Ir1 Pd1 Zn1 Zr1 (space group I-4m2, no. 119) | r2SCAN | shear modulus μ 67.2 GPa | E 180 GPa | Poisson's ratio (μ) 0.34 | calculated density 11.9 g cm⁻³ | bulk modulus 188 GPa | AU 0.98
Ga1 Pd9 Sn2 (space group I4mm, no. 107) | r2SCAN | shear modulus μ 48.6 GPa | E 133 GPa | Poisson's ratio (μ) 0.37 | calculated density 11.2 g cm⁻³ | bulk modulus 169 GPa | AU 0.54
Ta2VO6 (space group C2/m) | r2SCAN+U | shear modulus μ 64.0 GPa | E 164 GPa | Poisson's ratio (μ) 0.28 | calculated density 7.48 g cm⁻³ | bulk modulus 119 GPa | AU 0.85
Mg3 Rh2 Sr2 (space group C2/m, no. 12) | r2SCAN | shear modulus μ 23.2 GPa | E 59.7 GPa | Poisson's ratio (μ) 0.29 | calculated density 4.48 g cm⁻³ | bulk modulus 45.8 GPa | AU 0.75
Au1 Ru1 Y2 (space group Fm-3m, no. 225) | r2SCAN | shear modulus μ 35.3 GPa | E 95.4 GPa | Poisson's ratio (μ) 0.35 | calculated density 9.32 g cm⁻³ | bulk modulus 108 GPa | AU 0.13
ScMgPd (space group P-62m) | r2SCAN | shear modulus μ 16.6 GPa | E 46.9 GPa | Poisson's ratio (μ) 0.41 | calculated density 5.07 g cm⁻³ | bulk modulus 86.2 GPa | AU 0.72
Ag1 I3 Tl2 (space group R-3, no. 148) | r2SCAN+rVV10 | shear modulus μ 9.0 GPa | E 23.8 GPa | Poisson's ratio (μ) 0.32 | calculated density 7.23 g cm⁻³ | bulk modulus 22.2 GPa | AU 0.44
Ca1 Ga1 La1 O4 (space group Pnma, no. 62) | r2SCAN | shear modulus μ 45.1 GPa | E 120 GPa | Poisson's ratio (μ) 0.33 | calculated density 4.80 g cm⁻³ | bulk modulus 114 GPa | AU 0.10